[GGA-PBEsol] LiFeO2 (space group I4_1/amd), Zn-on-Fe substitution, 1 in 8: lattice constant a = 3.993 Å, mean distance from the doped site to its 6 nearest neighbours = 2.067 Å, change in volume per atom = 0.719 %
[r²SCAN] ordered In0.75Ga0.25N (space group P3m1), neutral missing Ga atom, 32-atom cell: net spin moment of the cell = 3 μB, largest spin moment on one atom = 0.580 μB
[HSE06@PBE] CdHgS2 (space group P3m1), (11-20) surface, 8.4 Å film: electron affinity = 4.43 eV
[MACE-MPA-0 (machine-learned potential)] FeCo4ZnO8 (space group R3m): volume = 10.4 Å³ per atom
[GGA-PBE] Cs2YAgF6 (space group Fm-3m), (110) slab, 13.3 Å film: ionization energy = 5.92 eV
[GGA-PBE] α-quartz GeO2, (0001) slab, 9.6 Å film: mean distance to the nearest neighbour = 1.770 Å, distance between the film's outermost nuclei = 7.191 Å, shortest distance between two atoms = 1.763 Å
[DFT-LDA] 3R-WS2 (space group R3m), two-dimensional (2D) nanosheet, 2 layers: hole mass (harmonic mean over directions) = 0.995 m_e
[MACE-MPA-0 (machine-learned potential)] NbW2Mo3 (space group Amm2): bulk modulus = 322 GPa